First-principles data

compound, symmetry, system, measured, theory, remark, result
trigonal Ca2SeH2, P-3m1, -, -, DFT-HSE06, -, calculated min. direct gap 3.645 eV
monoclinic Bi2Se2IBr, Pm, "under uniaxial strain of +2.4% in the [001] direction, other dimensions fixed", -, HSE06+D3, -, "calculated min. direct gap 2.276 eV; E_strain 2.346 meV atom⁻¹; σ (uniaxial, tension positive) 0.856 GPa"
cubic Nb3WO8, Pm-3m, "under uniaxial strain of +2.4% in the [111] direction, other dimensions fixed", -, DFT-HSE06, -, calculated electronic band gap 0.00 eV
orthorhombic Al6P3As2Sb, Pmm2, -, -, HSEsol, -, calculated electronic band gap 1.30 eV
tetragonal Ca2AuAg, P4/mmm, -, -, PET-OMAD-S (machine-learned potential), -, single-crystal elastic constant C44 26.57 GPa; ν (Hill average) 0.302; longitudinal sound velocity vl (polycrystalline) 3.368 km s⁻¹; transverse elastic wave velocity in the polycrystal 1.793 km s⁻¹; Debye temperature from elastic constants 208.7 K
trigonal CsYBiH, P3m1, in the unit cell of CsInBiH, -, DFT-PBEsol, -, frequency of the lowest Γ-point optical mode (negative values denote imaginary frequencies) 54.22 cm-1; ⟨ε∞⟩ 6.727; zero-frequency electronic refractive index (directional average) 2.594; extraordinary minus ordinary refractive index -0.352
trigonal MgPd3Cu2, P-3m1, -, -, DFT-PBEsol, -, single-crystal elastic constant C33 285.3 GPa; single-crystal elastic constant C44 47.31 GPa; ν (Hill average) 0.340; longitudinal sound velocity vl (polycrystalline) 4.890 km s⁻¹; transverse elastic wave velocity in the polycrystal 2.406 km s⁻¹; Debye temperature from elastic constants 336.7 K
bismuthinite (bismuth(III) sulfide), -, +3.6% shear deformation between [010] and [100], -, rVV10, -, E_strain 0.581 meV atom⁻¹; shearing stress 0.199 GPa
CsAgO2, C2/c, on the lattice of RbAgO2, -, DFT-PBEsol, -, frequency of the lowest Γ-point optical mode (negative values denote imaginary frequencies) 51.02 cm-1; ⟨ε∞⟩ 4.231; zero-frequency electronic refractive index (directional average) 2.057
KRbLaYTe4, P2/m, +1.6% biaxial strain in the (001) plane, -, DFT-PBEsol, without LO-TO splitting, highest-frequency Γ mode without LO–TO splitting 158 cm-1
orthorhombic SrAuZn2Ga, Imm2, -, -, DFT (LDA), -, mean atomic volume 19.5 Å³/atom
rhombohedral Mg2ZnCu3, R-3m, -, -, SevenNet-0 (machine-learned potential), -, single-crystal elastic constant C44 23.72 GPa; ν (Hill average) 0.356; longitudinal sound velocity vl (polycrystalline) 4.653 km s⁻¹; transverse elastic wave velocity in the polycrystal 2.200 km s⁻¹; Debye temperature from elastic constants 300.4 K
tetragonal NaAgAl2S4, I-4, -, -, DFT-r2SCAN, without LO-TO splitting, highest-frequency Γ mode without LO–TO splitting 446 cm-1
orthorhombic In3P2As, Pmm2, -, -, PET-OMAD-S (machine-learned potential), -, mean atomic volume 26.3 Å³/atom
chalcopyrite silver gallium telluride, -, -, "thermal conductivity 1 W/(m K) (chalcopyrite, 300 K)", DFT-r2SCAN, doubtful: two programs disagree under PBEsol, c-axis phonon thermal conductivity κph at T = 300 K 1.941 W/(m·K)
orthorhombic KLi5H4At2, C222, -, -, WC, -, calculated min. direct gap 3.301 eV
rhombohedral In4GaP2Sb3, R3m, -2% isotropic strain within the (0001) plane, -, DFT-r2SCAN, without LO-TO splitting, highest-frequency Γ mode without LO–TO splitting 341 cm-1
rhombohedral Rb3TeO3F3, R3, -, -, DFT-r2SCAN, -, enthalpy of formation -2.14 eV/atom
rhombohedral In2Ga2Se3Te, R3m, -, -, SCAN+rVV10, -, enthalpy of formation -0.52 eV/atom
orthorhombic V2BC, Amm2, -, -, DFT-PBEsol, -, mean atomic volume 8.4 Å³/atom
ZrPdTe4, P-3m1, -, -, DFT-r2SCAN, -, density ρ 6.699 g/cc; mean nearest-neighbor separation 2.805 angstrom; lattice parameter a 4.025 angstrom; unit-cell edge length c 12.51 angstrom; mean bond length between the Zr site and its 6 nearest neighbours 2.916 angstrom
monoclinic NaLiZrSe3, C2/m, -0.8% isotropic strain within the (001) plane, -, DD-RSH-CAM, -, calculated min. direct gap 2.421 eV
cubic Sc6In2O, Fm-3m, -, -, DFT-HSE06, -, DOS near EF (about ±0.2 eV) 0.866 states/eV per atom
zinc-blende ZnTe, -, +4.5% shear deformation between [001] and [110], "unstrained ZnTe (sphalerite, F-43m): band gap 2.25 eV (at Γ)", DD-RSH-CAM, -, calculated electronic band gap 2.24 eV
Ba2LaZrO6, C2/m, -, -, optB86b-vdW, doubtful: it includes the strain energy of another functional's geometry, enthalpy of formation -3.22 eV/atom
orthorhombic WNbMo6, Amm2, -, -, DFT-r2SCAN, -, mean atomic volume 15.9 Å³/atom
orthorhombic CdHgTe2, Pmm2, -, -, DFT-HSE06, -, enthalpy of formation -0.44 eV/atom
Ga2AlP3, Pmm2, -, -, DFT-r2SCAN, -, mean atomic volume 20.4 Å³/atom
orthorhombic TaNbAu8, Cmmm, -, -, DFT-r2SCAN, -, DOS near EF (about ±0.2 eV) 0.422 states/eV per atom
hexagonal ScCuSi, P6_3/mmc, -, -, DFT (LDA), -, calculated electronic band gap 0.00 eV
rhombohedral In2Al3As3P2, R3m, external pressure of 3 GPa, -, DFT-PBEsol, -, static relative permittivity 12.1
triclinic Ca2As2O7 (calcium pyroarsenate), P-1, -, -, PET-OMat-S (machine-learned potential), -, mean atomic volume 13.6 Å³/atom